Co2 Cu5 La5 [C2/m, no. 12] by r²SCAN -> La 5d projected DOS at the Fermi level (states/eV per La atom) 1.07, La 4f projected DOS at the Fermi level (states/eV per La atom) 0.099, Co 3d projected DOS at the Fermi level (states/eV per Co atom) 0.74, Cu 3d projected DOS at the Fermi level (states/eV per Cu atom) 0.10
As1 Pd6 Zn1 [P4/mmm, no. 123] by r²SCAN -> bulk modulus B 171 GPa
Ag3 C1 N3 O6 S1 [P-1, no. 2] by r²SCAN -> C24 7.0 GPa, C25 1.5 GPa, C26 2.9 GPa, C34 10.6 GPa, C35 -0.2 GPa, C36 0.7 GPa
Bi2 Ca1 O9 P2 [Pnma, no. 62] by r²SCAN -> n(Bi 6s) per atom summed over filled states 1.8, band center ε_6s − E_VBM of occupied Bi states -8.23 eV, n(Bi 6p) per atom summed over filled states 1.2, band center ε_6p − E_VBM of occupied Bi states -4.34 eV, n(P 3p) per atom summed over filled states 1.0, band center ε_3p − E_VBM of occupied P states -5.44 eV
Ca1 Mg2 Sn2 Sr1 [P3m1, no. 156] by r²SCAN -> Sr-site Vzz 0.13 ×10²¹ V/m², quadrupole asymmetry parameter for strontium 0.00, size of the Sr NMR quadrupolar coupling CQ 0.947 MHz, highest zero-field quadrupole resonance frequency of the Sr nuclei 0.158 MHz, Ca-site Vzz -0.07 ×10²¹ V/m², quadrupole asymmetry parameter for calcium 0.00
inverse perovskite Sc3InC by r²SCAN -> first-neighbor distance r(Sc–C) 2.27 Å, first-neighbor distance r(Sc–In) 3.21 Å
As1 F1 Mg2 O4 [Cc, no. 9] by r²SCAN -> n(As 4s) per atom summed over filled states 0.5, band center ε_4s − E_VBM of occupied As states -7.98 eV, n(As 4p) per atom summed over filled states 1.2, band center ε_4p − E_VBM of occupied As states -4.37 eV, n(O 2p) per atom summed over filled states 5.2, band center ε_2p − E_VBM of occupied O states -2.05 eV
Ba1 Ga1 Ge1 In2 [Imm2, no. 44] by r²SCAN -> computed energy band gap 0.00 eV